Simulation summary

With WC, we obtain for Te at the As position (TeAs) in AlAsGaSb (space group R3m, no. 160) (1 in every 7 substituted) (remark: doubtful: it includes the strain energy of another functional's geometry) a substitutional energy of 0.88 eV.